Crystal & Case & Method & Effective number of nearest neighbors of La & Mean bond length of lanthanum atoms [angstrom] & Effective number of nearest neighbors of Hf & Mean bond length of hafnium atoms [angstrom] & Effective number of nearest neighbors of Zr & Mean bond length of zirconium atoms [angstrom] \\
\hline
polar Pca2₁ Hf$_{0.5}$Zr$_{0.5}$O$_{2}$ with cation-site fractions of 6.25% La and 6.25% Ta & epitaxial constraint: polar phase (001), biaxial strain 0%, orientation of lowest energy for this phase, 1 SQS, Hf$_{14}$Zr$_{14}$La$_{2}$Ta$_{2}$O$_{64}$ & r2SCAN+rVV10 & 6.8 & 2.372 & 6.7 & 2.134 & 6.7 & 2.148 \\